At the HSE06 on r²SCAN geometries level, C-substituted InAs (F-43m, 3.7% C occupancy on the In site, 6.6×10²⁰ cm⁻³) (neutral dopant repeated periodically, cell clamped at the dopant-free r2SCAN+rVV10 lattice, SO coupling ignored) (remark: not checked against measurements; its carriers are neither clearly free nor bound) shows a ΔE_VBM (doped minus undoped, host cores aligned) of -0.028 eV, a spectral weight retained by the valence band edge of 94 % and a C character at the top of the valence band of 0.3 %. According to ωB97X-D3(BJ), the gas-phase protolysis Ru(CH3)Cp(CO)2 + CH3OH → Ru(CH3O)Cp(CO)2 + CH4 has a length of the new ruthenium–oxygen bond in the first reaction product of 2.02 Å, a Mayer bond order of the new Ru-O bond in the first product of 0.77, a Hirshfeld atomic charge of ruthenium in product 1 of 0.39 e, a H-C distance (new bond, second product) of 1.10 Å and a Mayer's bond order for the new hydrogen-carbon bond in the second-listed product of 1.00.